First-principles data

With DFT (r2SCAN), we obtain for Hf6RhZn5 intermetallic (Immm, no. 71) a mean interband ε″ (800–2500 nm) of 40. Calculations on PdCu6 intermetallic (R-3m, no. 166) with DFT (r2SCAN) yield a mean interband ε″ (800–2500 nm) of 20. With DFT (r2SCAN), we obtain for Ti3Pd intermetallic (Pm-3n, no. 223) a mean interband ε″ (800–2500 nm) of 60. With DFT (r2SCAN), we obtain for BaRh intermetallic (Pnma, no. 62) a mean interband ε″ (800–2500 nm) of 21. Calculations on Hf2CP (R-3m, no. 166) with DFT (r2SCAN) yield a mean interband ε″ (800–2500 nm) of 7.3. With DFT (r2SCAN), we obtain for Sr2Cu4GeSb3 (P-4m2, no. 115) a mean interband ε″ (800–2500 nm) of 23. With DFT (r2SCAN), we obtain for the titanium niobium aluminum carbide TiNbAlC (P63mc, no. 186) a mean interband ε″ (800–2500 nm) of 28. With r²SCAN+rVV10, we obtain for the silver gold telluride Ag5AuTe4 (C2/m, no. 12) a mean interband ε″ (800–2500 nm) of 12. Calculations on the praseodymium ruthenium germanide Pr2Ru3Ge5 (Ibam, no. 72) with DFT (r2SCAN) yield a mean interband ε″ (800–2500 nm) of 29. With DFT (r2SCAN), we obtain for La2ScRh4Si3 (P-4m2) a mean interband ε″ (800–2500 nm) of 30. Calculations on the titanium rhodium germanide TiRhGe (P-62m, no. 189) with DFT (r2SCAN) yield a mean interband ε″ (800–2500 nm) of 32. With DFT (r2SCAN), we obtain for the scandium magnesium antimonide ScMgSb (P4/nmm, no. 129) a mean interband ε″ (800–2500 nm) of 7.2.